{"compound": "tetragonal Al5CaRh", "space_group": "P4/mmm", "system": "Pb_Al center (12-fold site), 1 in every 20 substituted", "method": "rev-vdW-DF2", "near-Fermi-level density of states (DOS, window half-width ≈ 0.4 eV) [states/eV per atom]": 0.324}